Computed values

* Y4AsSb2Se (P2/m, monoclinic): HSE06 Debye temperature derived from elastic moduli 312.6 K
* Ba3Ta2CrO9 (P-3m1, trigonal): vdW-DF-cx net spin moment 0.1 Bohr magnetons per atom
* SnGe2SSe5 (Cm), +2.4% biaxial strain in the (001) plane, other dimensions held: r²SCAN+D3(BJ) strain energy per atom 13.03 meV/atom, mean in-plane stress (negative in compression) 3.574 GPa
* Sr2PbO4 (I4/mmm, tetragonal): vdW-DF-C09 bulk modulus 102 GPa
* Mn2Fe3Co2Pt (C2/m, monoclinic), uniaxial strain ∥ [001]: +2.4%: PET-OMat-S (machine-learned potential) V/N 13 Å3/atom
* Ag5Al6 (Immm, orthorhombic), at a pressure of 3 GPa: r²SCAN N(E) within ~0.4 eV of E_F 0.281 states/eV per atom
* CrRu2ZnGa (Pmmn, orthorhombic): BEEF-vdW net spin moment 0.2 Bohr magnetons per atom
* NbV4Rh (F-43m, cubic): HSE06 calculated VBM–CBM gap 0.0 eV
* TaNbRuCo3 (R3m, rhombohedral): MS1 (remark: doubtful: it includes the strain energy of another functional's geometry) ΔE_f -0.2 eV atom⁻¹
* Cs2N3Br (P4/mbm, tetragonal): r²SCAN polycrystalline shear modulus in the Voigt-Reuss-Hill approximation 8.84 GPa, aggregate Young's modulus Y (VRH) 22.50 GPa, stiffness matrix element C11 27.79 GPa, stiffness matrix element C12 12.12 GPa, stiffness matrix element C13 10.04 GPa
* Ag3MnF7 (Cm): MS-PBEl largest atomic spin magnetic moment 2.741 μB
* C2H6Zn (P21/c, monoclinic): r²SCAN+rVV10 calculated minimum direct energy gap 4.803 eV
* Ca3FeNb2O9 (P-3m1), at 3 GPa: GGA-PBEsol V/N 12 Å3/atom
* V3Al (Cmcm, orthorhombic): HSE06 N(E) within ~0.2 eV of E_F 0.262 states/eV per atom, relative total energy (P63/mmc phase taken as zero) -105.1 meV/atom
* SrMg2Ag2 (I4/mmm, tetragonal): PET-OMat-S (machine-learned potential) V/N 25 Å3/atom
* TaNbS4 (P-3m1, trigonal), under biaxial strain of -1% in the (0001) plane: r²SCAN+D3(BJ) (0001) out-of-plane strain 0.257 %
* CoNi4Cu2 (C2/m, monoclinic): PET-OMat-S (machine-learned potential) ΔE_f 0.0 eV atom⁻¹
* MgAlInS2Te2 (C2, monoclinic): r²SCAN average Mg-site bond length (4 nearest neighbors) 2.644 Å
* Au2Cu (Fmmm), I4mm order: WC calculated VBM–CBM gap 0.0 eV
* Sr3Lu2O5Te (P4/mmm, tetragonal): TASK calculated minimum direct energy gap 4.079 eV
* RhIn2 (I4/mcm, tetragonal): SCAN+rVV10 ΔE_f -0.4 eV atom⁻¹
* Zn3CrO6 (R3, rhombohedral): r²SCAN ΔE_f -1.5 eV atom⁻¹
* LaTiPt2Ge2 (P-3m1), on the lattice of LaTiNi2Ge2: BEEF-vdW calculated VBM–CBM gap 0.0 eV
* chalcopyrite CuAlTe2: HSE06 unit-cell parameter a 6.073 Å, lattice constant c 12.02 Å, density 5.181 g/cm^3, mean nearest-neighbour distance 2.614 Å, minimum first-shell distance around Cu 2.607 Å, longest Cu–neighbour distance in the first coordination sphere 2.607 Å; vs measured: a = 5.976, c = 11.8 Å (chalcopyrite, 298 K), density 5.5 g/cm³ (chalcopyrite)